ωB97M-V//PBE0-D3(BJ) run on the gas-phase reaction Si(iBu)F3 → SiHF3 + Me2C=CH2 (remark: not checked against measurements) finished: enthalpy of reaction at 298 K = 125.6 kJ/mol, free energy change ΔG for the reaction at 298 K, 1 bar = 78 kJ/mol, free energy change ΔG for the reaction at 500 K, 1 bar = 45 kJ/mol, free energy change ΔG for the reaction at 700 K, 1 bar = 11 kJ/mol
CCSD(T)//ωB97X-D3(BJ) run on homogeneous gas reaction in which Rh(CH2CHCH2)(CO) oxidatively adds SiH4 to afford RhH(CH2CHCH2)(SiH3)(CO) (remark: the same calculation in ωB97M-V missed its lab check on transition metals' reaction enthalpies; the bond is only partly broken in the product) finished: ΔH_rxn at 298 K = -135.1 kJ/mol
ωB97M-V//PBE0-D3(BJ) run on the gas-phase reaction Pt(CH3)2(cod) → Pt(CH3)(cod) + CH3, cod: 1,5-cyclooctadiene (remark: not checked against measurements) finished: enthalpy of reaction at 298 K = 298.6 kJ/mol
CCSD(T)//PBE0-D3(BJ) run on gas-phase reaction CoCp(CO)2 + H2 → CoH(CO)2 + CpH (remark: not checked against measurements; a ground state's spin is unsure; a large T1 diagnostic) finished: enthalpy of reaction at 298 K = 284.6 kJ/mol
PBE0-D3(BJ) run on gas-phase reaction SiH3(NHtBu) → SiH2 + tBuNH2 (remark: not checked against measurements) finished: enthalpy of reaction at 298 K = 279.2 kJ/mol, reaction entropy ΔS_r (298 K, 1 bar) = 153 J/(mol K)
rev-vdW-DF2//PBE0-D3(BJ) run on the gas-phase reaction Si(CH3)3(N(CH3)2) → Si(CH3)(N(CH3)2) + C2H6 (remark: not checked against measurements) finished: enthalpy of reaction at 298 K = 181.8 kJ/mol
PBE0-D3(BJ) run on gas-phase reaction Al(hfac)Cl2 → Al(hfac)Cl + Cl, hfac: hexafluoroacetylacetonate (remark: not checked against measurements) finished: enthalpy of reaction at 298 K = 432.0 kJ/mol, reaction entropy ΔS at T = 298 K and p = 1 bar = 132 J/(mol K)
PW6B95-D3(BJ)//ωB97X-D3(BJ) run on protonolysis reaction Al(C2H5)3(g) + N2H4(g) → Al(NH2NH)(C2H5)2(g) + C2H6(g) finished: ΔH_rxn at 298 K = -117.4 kJ/mol
optB88-vdW//PBE0-D3(BJ) run on gas-phase reaction CH3NC(CH3)NCH2 → CH3NCCH2 + CH2NH (remark: not checked against measurements) finished: enthalpy of reaction at 298 K = 119.1 kJ/mol
PBE0-D3(BJ)//ωB97X-D3(BJ) run on WCl5 + CH3 → WCl4 + CH3Cl (abstraction, gas phase) (remark: the same calculation in ωB97M-V missed its lab check on transition metals' reaction enthalpies; strong spin-orbit coupling is left out) finished: ΔH_rxn at 298 K = -93.2 kJ/mol
CCSD(T)//PBE0-D3(BJ) run on gas-phase reaction WEt6 + NH3 → WEt5(NH2) + C2H6 (remark: not checked against measurements) finished: enthalpy of reaction at 298 K = -111.4 kJ/mol
ωB97M-V//PBE0-D3(BJ) run on the gas-phase reaction Zn(NMe2)2 + H2S → Zn(NMe2)(SH) + HNMe2 (remark: not checked against measurements) finished: enthalpy of reaction at 298 K = -82.6 kJ/mol, free energy change ΔG for the reaction at 298 K, 1 bar = -90 kJ/mol, free energy change ΔG for the reaction at 500 K, 1 bar = -97 kJ/mol, free energy change ΔG for the reaction at 700 K, 1 bar = -104 kJ/mol